Calculations on HCl-mediated Ga–As bond scission in the GaAs model cluster Ga(OH)2(H2O)-AsH2 in water (3 further explicit waters, etchant at 1 mol/L, its parts already together, a path on which the metal first binds the new group) with LC-ωPBE-D3(BJ)/SMD//B3LYP-D4 (remark: this method missed its lab check; the metal has fewer neighbors than in many solids, so may react far more easily than its film; the metal may hold too few waters; ωB97M-V's barriers on metals are below measured ones) yield an overall free-energy barrier ΔG‡ (25 °C, largest climb from the reactants or any earlier minimum) of 68.0 kJ/mol and a log10 of the per-bond transition state theory rate in s⁻¹ at 25 °C with 1 M preformed etchant complex of 0.9. Calculations on antipolar o-Hf0.5Zr0.5O2 (Pbca) with 6.25% of cation sites occupied by Al and 6.25% by Ta (clamped to the polar phase's (001) plane at 0% biaxial strain, in its own lowest orientation, one quasi-random Hf14Zr14Al2Ta2O64 cell) with r²SCAN+rVV10 (remark: not checked against measurements) yield a relative energy (polar Pca2_1 film = 0) of 10.8 meV per formula unit. Calculations on the reaction Ga(C2H5)2* + F* → Ga vacancy + GaF(C2H5)2(g) at a top Ga atom (originally bonded to 6 F) on sixfold-coordinated site on GaF3(01-12) (2.01 nm² cell) with HSE06-D3(BJ)//r²SCAN+rVV10 (remark: not checked against measurements; a state may be metastable) yield a desorption energy of the volatile etch product of 2.65 eV. Calculations on an In atom (bonded to 6 O at 2.13 to 2.32 Å) in non-crystalline In-Ga oxide of metal composition In:Ga = 2:1 (defect-free, quenched sample 6) with r²SCAN with semicore states (remark: such values missed their lab check, which had only other elements; a learned potential made the glass) yield a ¹¹⁵In quadrupolar coupling constant C_Q of -180 MHz. With HSE06, we obtain for O_i in the interfacial region of SiO2 on Si(110) (5.7 Å into the amorphous SiO2 from interface 2, bonded to 1 H + 1 O at charge 0, bonded to 1 H + 1 Si at charge -2) (remark: one site in one model; one charge is only metastable; the defect moves or rebonds away from this site; this method missed its lab check) a 0/-1 CTL with respect to the VBM of Si of 1.15 eV, a thermodynamic transition level (0/-1), energy below the conduction band minimum of Si of -0.02 eV, a (0/-1) charge transition level above the VBM of amorphous SiO2 of 4.74 eV and a CTL (0/-1) depth below the a-SiO2 CBM of 2.73 eV. With HSE06-D3(BJ)//r²SCAN+rVV10, we obtain for the etch step (*NH)Si(CH3)3 + HF(g) → *NH2 + SiF(CH3)3(g) (HF breaking the last Si-N back bond) on OH-terminated SiO2(101) (α-cristobalite, single silanols, 4.9 OH nm⁻²) (1.63 nm² cell) (remark: the saddle covers only a later part of the step) a computed transition-state bandgap of the thin slab with surface states of 5.98 eV. With r²SCAN+rVV10, we obtain for the band of the wag of NH2 bonded to Hf and Si (the lower in wavenumber of 2 such; one mode per cell) at the reacting site before the step N-HfCl(NH2)2* + NH3 → N-Hf(NH2)3* + HCl (earlier: HfCl4 binds at N-H and loses Cl as HCl, then NH3 replaces the grafted group's Cl with NH2, releasing HCl (twice)) on NH2/NH-terminated β-Si3N4(0001) (6.0 NH2 nm⁻², 6.0 NH nm⁻²) (1.5 nm² cell) (remark: not checked against measurements) a per-cell infrared absorption intensity for light polarized normal to the surface of 6.0 km/mol. Calculations on an As-vacancy defect near the interface of pseudomorphically strained In0.5Al0.5As on In0.5Ga0.5As(001) (0.7 Å into the In0.5Ga0.5As from interface 1, at a site bonded to 1 Al + 1 Ga + 2 In) with TASK (remark: one site in one model; shallow levels aren't counted) yield a preferred charge state in the p-type limit (Fermi level at the In0.5Ga0.5As VBM) of 1 e and an equilibrium charge state with EF at the conduction band edge of In0.5Ga0.5As of -1 e. Calculations on an O atom (bonded to 3 Ga and 1 Zn; to 2 Ga and 1 Zn without the defect; 2.60 Å from the defect) at interstitial H (charge -1; as H on metal; nearest metals Zn at 1.7 Å, Ga at 1.7 Å, Ga at 3.2 Å, Ga at 3.3 Å and Ga at 3.4 Å) in non-crystalline Ga-Zn oxide of metal composition Ga:Zn = 2:1 with LAK on r²SCAN geometries (remark: such values missed their lab check; a learned potential made the glass; usually not the lowest form at this charge; includes a lasting rearrangement of the glass) yield an electric quadrupole coupling constant C_Q of the O-17 nucleus of -3.95 MHz. Calculations on Cu migration by the interstitial mechanism in ZrSiO4 in I41/amd (path: the lowest for long-range travel along one line, charge +2) with r2SCAN (remark: not checked against measurements) yield an activation barrier for hopping of 0.31 eV and a migration volume ΔVm = ∂Em/∂P of 0.8 Å3. Calculations on the reaction Ga(C2H5)2* → GaC2H5* + H* + C2H4(g) (β-hydride elimination; the group's β H atom goes to a surface In atom that is bonded to its site) at two bonded surface atoms (In-H and P-Ga(C2H5)2) on otherwise clean InP(110) surface (1.47 nm² cell) with r²SCAN+rVV10 yield a H-In bond length of the newly formed bond in the product of 1.73 angstrom. With PBEsol (partly with r²SCAN force constants) + T-matrix and Boltzmann transport, we obtain for Re on Mg's site in MgO in Fm-3m (charge +2, 3 unpaired electrons, no free-carrier scattering, 1e20 defects/cm³) (remark: the same calculation in r2SCAN missed its lab check on dopants that give free carriers; the defect's scattering is probably a little low; leaves out scattering by the defect's spin or reorientation) a relative lowering of the 300 K lattice thermal conductivity of 34 % and an additional thermal resistivity at room temperature of 9.6 m K/kW. With PBEsol ΔSCF on r²SCAN+rVV10 geometries, we obtain for a C atom (bonded to 3 H and Pt; one of 3 alike) of intact adsorbed Pt(MeCp)Me3 on clean Ge(100)-p(2×2) surface with asymmetric dimers (coverage 0.78 per nm²) (remark: not checked against measurements; partly dissociated, with a bond stretched by over 18%; at best metastable, as a reacted form is lower) a core-level C 1s binding-energy shift (relative to C bonded to 3 H and Pt in gaseous Pt(MeCp)Me3) of -1.21 eV. Calculations on Ho-doped monoclinic Hf0.5Zr0.5O2 (P21/c) with Ho on 18.8% of cation sites and charge-compensating vacancies on 4.69% of O sites (stress-free, one quasi-random Hf13Zr13Ho6O61 cell) with HSE06 (remark: not checked against measurements; 4f levels left out) yield a computed VBM–CBM gap (counting any defect levels) of 5.28 eV. Calculations on a free-standing (100) film of 6 cation layers cut from antipolar orthorhombic (Pbca) Hf0.5Zr0.5O2 (indexed on a 10.0 × 5.2 × 5.1 Å cell, Hf and Zr in alternate planes, with 1 HF taken up on each face per 27 Å² cell) with r²SCAN+rVV10 (remark: not checked against measurements) yield a Δd_1,2/d_bulk (cation layers counted from the surface, average of both surfaces) of -0.2 %, a Δd_2,3/d_bulk (cation layers counted from the surface, average of both surfaces) of 0.0 % and a Δd_3,4/d_bulk (cation layers counted from the surface, average of both surfaces) of -0.1 %. Calculations on an O atom (bonded to 3 Ga; 3.94 Å from the defect) at an O vacancy holding two H (charge +2; as one H on metal and a hydroxyl; the missing O was bonded to 1 In, 1 Ga and 1 Zn; nearest metals Ga at 2.1 Å, Zn at 2.2 Å, In at 2.7 Å, Ga at 2.8 Å and Zn at 3.1 Å) in non-crystalline In–Ga–Zn oxide with [In]:[Ga]:[Zn] = 1:4:1 with r2SCAN (remark: such values missed their lab check; a learned potential made the glass) yield an electric quadrupole coupling constant C_Q of the O-17 nucleus of 6.17 MHz and an EFG asymmetry parameter η of 0.07. Calculations on B on N's site next to Mg on B's site in h-BN in P63/mmc (at the measured lattice, charge 0, spin 1/2, about C1 symmetry, nucleus: B with 2 N at 1.42 to 1.47 Å and 1 B at 1.61 Å, 1.61 Å from the atom with the most spin, mean of 2 alike) with HSE06 (remark: in a test radical the isotropic part was over 25% off the all-electron value) yield an isotropic component of the boron-11 hyperfine interaction of -22.5 MHz and a ¹¹B anisotropic hyperfine constant b (A∥ = a + 2b) of 3.41 MHz. Calculations on an O atom (bonded to 2 In, 1 Ga and 1 Zn at 1.94 to 2.13 Å) in non-crystalline In–Ga–Zn oxide with [In]:[Ga]:[Zn] = 3:2:1 (defect-free, quenched sample 7) with r²SCAN with semicore states (remark: such values missed their lab check; a learned potential made the glass) yield an electric quadrupole coupling constant C_Q of the O-17 nucleus of 2.75 MHz. With HSE06, we obtain for a C-on-N substitution adjacent to a Zr-on-Al substitution (C_N–Zr_Al) in AlN (in its lowest form at each charge) (remark: not checked against measurements) a (+1/0) charge transition level above the VBM at -1.5% hydrostatic volume change of 1.129 eV, a (+1/0) charge transition level above the VBM at +1.5% hydrostatic volume change of 1.115 eV, a thermodynamic transition level ε(+1/0) relative to the valence band maximum under -2% biaxial strain in the (001) plane of 1.278 eV, a thermodynamic transition level ε(+1/0) relative to the valence band maximum under +2% biaxial strain in the (001) plane of 0.991 eV, a (+1/0) charge transition level above the VBM at -1% strain under uniaxial stress along [100], most favorable defect orientation of 1.152 eV and a (+1/0) charge transition level above the VBM at +1% strain under uniaxial stress along [100], most favorable defect orientation of 1.095 eV. With PBEsol on HSE06 geometries, we obtain for a Ru-on-Zr substitution (Ru_Zr) in monoclinic ZrO2 (charge +1, spin 3/2, about C1 symmetry, nucleus: Zr with 7 O at 2.04 to 2.25 Å, 3.2 Å from the atom with the most spin) a site spin magnetisation (Voronoi-cell integration) of 0.006 electrons. With HSE06 on r²SCAN geometries, we obtain for a Ga atom (bonded to 4 O; 3.43 Å from the defect) at interstitial H (charge -1; as a hydroxyl; nearest metals Zn at 2.2 Å, Zn at 2.3 Å, Zn at 2.4 Å, Zn at 2.5 Å and Zn at 2.8 Å) in non-crystalline Ga-Zn oxide of metal composition Ga:Zn = 1:1 (remark: such values missed their lab check; a learned potential made the glass; metals trap two of the electrons; includes a lasting rearrangement of the glass) a ⁷¹Ga quadrupolar coupling constant C_Q of 20.6 MHz. Calculations on an O atom (bonded to 3 Ga at 1.81 to 1.89 Å) in amorphous In-Ga oxide (In:Ga = 1:5) (defect-free, quenched sample 8) with r²SCAN with semicore states (remark: such values missed their lab check; a learned potential made the glass) yield an electric quadrupole coupling constant C_Q of the O-17 nucleus of 4.88 MHz. Calculations on a Ta-on-Ga substitution (Ta_Ga) in GaAs (charge +1, spin 1/2, about D2d symmetry, nucleus: Ga with 4 As at 2.45 Å, 8.02 Å from the atom with the most spin, mean of 8 alike) with r²SCAN on HSE06 geometries (remark: the isotropic part lacks core polarization; in a test radical the isotropic part was over 25% off the all-electron value) yield a Fermi contact term for ⁶⁹Ga of 5.40 MHz and a b(⁶⁹Ga) (axial hf term, A∥ = a + 2b) of 0.27 MHz. Calculations on [Zn(C5H10NO2S)(H2O)3]+ in aqueous media (octahedral, singlet, ligand bound by 1 amine N, 1 carboxyl O and 1 thioether S; ligand, in any protonation state: L-methioninate) with B3LYP-D4/C-PCM with 12 explicit outer waters yield an average Zn–N(amino) bond distance of 2.112 angstrom, an average Zn–O(carboxyl) bond length of 2.132 angstrom, a mean bond length from Zn to the ligand's thioether S of 2.590 Å, an average Zn–O distance to the coordinated water molecules of 2.156 angstrom, a number of solute–outer water hydrogen bonds with the solute as donor of 8 and a H-bond count with outer waters (solute as acceptor) of 4.